DFT results

amorphous indium gallium zinc oxide with an atomic ratio of In:Ga:Zn = 2:2:1, Zn atom (bonded to 5 O; to 4 O without the defect; 3.27 Å from the defect) at interstitial H (charge -1; as H on metal; nearest metals Zn at 1.6 Å, In at 1.9 Å, In at 3.0 Å, Zn at 3.3 Å and Zn at 3.3 Å)
functional: LAK on r2SCAN geometries
remark: such values missed their lab check; a learned potential made the glass; usually not the lowest form at this charge; includes a lasting rearrangement of the glass
quadrupole coupling C_Q of ⁶⁷Zn: -27.3 MHz

cubic In$_{2}$O$_{3}$, $\mathrm{Zn_{In}}$-$\mathrm{H_{i}}$, charge +1, spin 1/2, on the In site with 6 O at a mean 2.19 Å, about C1 symmetry, nucleus: O with 4 In at 2.14 to 2.29 Å, 2.66 Å from the atom with the most spin
functional: DD-PBE0 on HSE06 geometries
isotropic ¹⁷O hyperfine coupling a: -11.9 MHz
axial ¹⁷O hyperfine coupling b (A∥ = a + 2b): -16.5 MHz
quadrupole coupling eQVzz/h of ¹⁷O: -1.35 MHz
net spin on the atom (in its Voronoi cell): 0.093 electrons

the gas-phase protolysis Ir(EtCp)(cod) + HCOOH → Ir(HCOO)(cod) + EtCpH, EtCpH: 1-ethylcyclopentadiene, cod: 1,5-cyclooctadiene
functional: r2SCAN-D4//ωB97X-D3(BJ)
remark: the same calculation in ωB97M-V missed its lab check on activation energies; the saddle lies below the separated products
activation enthalpy at 298 K (from separated reactants, singlet path): 59.0 kJ/mol

OH occupying one S site in an unsupported 1T-phase HfS$_{2}$ monolayer
functional: HSE06
remark: depends on the cell's size; not checked against measurements
formation energy when neutral (from O2 gas, H2 gas and α-S): -1.32 eV

α-Al$_{2}$O$_{3}$(0001) (hydroxylated, bridging OH: 15.3 nm⁻²), band of the O-H stretch of hydrogen-bonded OH bonded to two Al (the higher in wavenumber of 2 such; 2 modes per cell) at the reacting site after the step O-H* + O-MoF5* → (O)2MoF4* + HF (earlier: MoF6 binds at O-H and loses F as HF), 1.4 nm² per periodic cell
functional: rev-vdW-DF2
remark: the product may have lower forms
mean length of the stretching bonds: 0.981 Å

individual W adatom at the Rh(111) B-step with triangular microfacets
functional: PBEsol
remark: the adatom is metastable, as it's lower once it enters or rearranges the surface
distance to the nearest Rh atom (at the step's foot): 2.41 Å
Bader charge (at the step's foot): 0.81 e
magnitude of its Hirshfeld spin moment (at the step's foot): 0.00 μB

gaseous WH2F4, name: tetrafluorodihydridotungsten
functional: ωB97M-V without VV10//ωB97X-D3(BJ)
remark: not checked against measurements
mean static electronic polarizability: 6.78 Å³

scission of AlH$_{3}$Br* into AlH$_{3}$* and Br* on γ-TiAl(110) terminated by Al
functional: rev-vdW-DF2
Al-Br distance in the transition state (breaking bond): 2.93 Å
magnitude of the transition state's imaginary frequency (rigid slab): 53 cm-1
net Bader charge on the adsorbate in the transition state: -1.91 e
zero-point correction to the forward barrier: -0.03 eV

gas-phase oxidative addition Ru(tmm)(CO)2 + CH3CH2I → Ru(C2H5)(tmm)I(CO)2, tmm: trimethylenemethane
functional: ωB97X-D3(BJ)
Hirshfeld charge on the Ru in the first reactant: 0.34 e
C-I distance (reacting bond in the second reactant): 2.13 Å
C-I Mayer bond order (reacting bond in the second reactant): 1.03
Hirshfeld charge on the C at the reaction site in the second reactant: -0.08 e

InGaZnO$_{4}$ in the R3m structure with 6.25% H occupancy of the O positions (dopant density 3.1×10²¹ cm⁻³), crystal with Ga and Zn in separate layers, periodic array of neutral dopants, site beside 1 Ga and 3 Zn, at the undoped r2SCAN lattice, no spin-orbit coupling
functional: HSE06 on r2SCAN geometries
remark: this method missed its lab check
optical effective mass along c (undoped host with as many electrons in rigid bands): 1.05 m_e
optical effective mass perpendicular to c (undoped host with as many electrons in rigid bands): 0.532 m_e

zinc-blende BN, $\mathrm{Cu_{i}}$
functional: r2SCAN
remark: the spin is unsure; a lower state may be missing
unpaired electrons (charge +2): 1
unpaired electrons (charge +1): 0.0
unpaired electrons (charge -1): 0.0
local moment on the Cu atom (charge +2, in its PAW sphere): 0.47 μB

amorphous In-Ga-Zn oxide (In:Ga:Zn = 1:3:6), O atom (of those within 4 Å) whose 1s level changes most at an O vacancy (charge 0)
functional: r2SCAN with a full core hole
remark: such values missed their lab check; a learned potential made the glass; some sites may ionize in a larger cell; some sites include a lasting rearrangement of the glass
centroid of the O K-edge absorption (over 528 to 548 eV, with 1 eV broadening, calibrated to ZnO's measured peak, mean over 17 sites): 538.62 eV
centroid of the O K-edge absorption (over 528 to 548 eV, with 1 eV broadening, calibrated to ZnO's measured peak, lowest of 17 sites): 538.42 eV
centroid of the O K-edge absorption (over 528 to 548 eV, with 1 eV broadening, calibrated to ZnO's measured peak, highest of 17 sites): 539.10 eV
scatter (1σ) of the centroid of the O K-edge absorption (over 17 sites): 0.19 eV
centroid of the O K-edge absorption (over 528 to 548 eV, with 1 eV broadening, calibrated to ZnO's measured peak, mean over the 3 sites where it's bonded to 2 Ga and 1 Zn): 538.67 eV
centroid of the O K-edge absorption (over 528 to 548 eV, with 1 eV broadening, calibrated to ZnO's measured peak, mean over the 6 sites where it's bonded to 1 Ga and 3 Zn): 538.69 eV

clean (110) surface of tantalum, surface Ta atom (bonded to 10 Ta, and to O of the adsorbate; level with the adsorbate-free surface's top heavy atom; one of 2 alike) beside reacted H2O (split into OH (on Ta) and H (on Ta)), coverage 0.81 × 10¹⁴ cm⁻²
functional: r2SCAN on r2SCAN+rVV10 geometries
remark: other products may be lower
Bader charge of Ta (ground state): 0.13 e
Bader charge of Ta (with the core hole, counting its charge): -0.56 e
range of the initial-state Ta 4f7/2 shifts over the like atoms (highest less lowest): 0.17 eV

m-O$_{2}$Zr, $\mathrm{C_{O}}$-$\mathrm{Cl_{O}}$, charge -1, on the O site with 4 Zr at 2.15 to 2.27 Å and the O site with 3 Zr at 2.05 to 2.16 Å, atom: C with 4 Zr at 2.14 to 2.19 Å and 2 O at 2.72 to 2.76 Å, part of the defect
functional: r2SCAN ΔSCF
remark: such values missed their lab check
initial-state part of the C 1s shift (relative to interstitial C at charge +4): -9.89 eV

amorphous indium gallium oxide with an atomic In:Ga ratio of 1:2, O atom (bonded to 3 Ga; 2.84 Å from the defect) at an O vacancy (charge 0; the missing O was bonded to 2 In and 2 Ga; nearest metals Ga at 1.5 Å, In at 1.9 Å, In at 2.3 Å, Ga at 2.5 Å and Ga at 3.4 Å)
functional: r2SCAN
remark: not checked against measurements; a learned potential made the glass; with the core hole its sign may differ
initial-state O 1s binding-energy shift (relative to its element's mean in the defect-free film): -0.34 eV
initial-state O 1s binding-energy shift (relative to the same atom without the defect): 0.07 eV

rutile (O$_{2}$Ti), $\mathrm{V_{Ti}}$, q = -1, S = 1/2, approximately C1 symmetry
functional: r2SCAN on HSE06 geometries
remark: this charge is never the stable one; the state is in doubt
net spin on all the O atoms: 1.01 electrons
net spin on all the Ti atoms: -0.01 electrons